{"compound": "gallium(III) nitride (GaN)", "system": "(Zn_Ga + V_N) complex, charge +1, spin 1/2, about Cs symmetry, nucleus: Ga with 4 N at 1.93 to 1.98 Å, 3.07 Å from the atom with the most spin, mean of 2 alike", "method": "HSE", "remark": "this charge is never the stable one", "nuclear quadrupole coupling constant (NQCC) of gallium-69 [MHz]": 10.0, "asymmetry parameter η": 0.50, "spin-up minus spin-down electron count in the atom's Voronoi cell [electrons]": 0.004, "s-orbital spin population in the atom's PAW sphere [electrons]": 0.001, "integrated p spin density inside the atomic PAW sphere [electrons]": 0.002, "d contribution to the site's PAW-sphere spin magnetisation [electrons]": 0.001}
{"compound": "β-gallia", "space_group": "C2/m", "system": "(Ca_Ga + Sn_Ga) complex, charge +1, spin 1/2, on the Ga site with 6 O at a mean 2.00 Å and the Ga site with 6 O at a mean 2.00 Å, about C1 symmetry, nucleus: Ga with 6 O at 1.94 to 2.08 Å, 4.38 Å from the atom with the most spin", "method": "HSE", "nuclear quadrupole coupling constant (NQCC) of gallium-69 [MHz]": 11.4, "asymmetry parameter η": 0.21, "spin-up minus spin-down electron count in the atom's Voronoi cell [electrons]": 0.000, "s-orbital spin population in the atom's PAW sphere [electrons]": -0.001, "d contribution to the site's PAW-sphere spin magnetisation [electrons]": 0.001}